Calculated properties

Q: What does HSE06 ΔSCF on r2SCAN+rVV10 geometries give for a C atom (bonded to H, O and 2 C; one of 4 alike) of intact adsorbed Hf(OiPr)4 on a-SiO2 (4.1 OH/nm²) (coverage 0.34 per nm²) (remark: not checked against measurements; one small patch, and a learned potential made the glass; the surface is metastable, as it has a lower form; at best metastable, as a reacted form is lower)?
A: The core-level C 1s binding-energy shift (relative to C bonded to H, O and 2 C in gaseous Hf(OiPr)4) is -0.24 eV.